Simulation summary

short-circuited TiN(111)/Pca2_1-Hf0.5Zr0.5O2(001)/TiN(111) heterostructure with each electrode terminated by its Ti plane, 8 cation planes thick, ordered alloy, rock-salt TiN strained to fit the film, single domain, polarization counted from cubic fluorite, with Al in place of all the outermost cations and 1/2 O removed for each outermost cation at its top interface, polarized away from the top interface, at the interface that the polarization points toward / r²SCAN+rVV10 (remark: not checked against measurements; the film became distorted at an interface; the film reconstructed here) / areal density of Zr(film)–Ti(electrode) contacts 13.9 per nm² / minimum Zr(film)–Ti(electrode) interatomic distance d_min 2.90 Å / avg. contact length, film Zr to electrode Ti 3.38 Å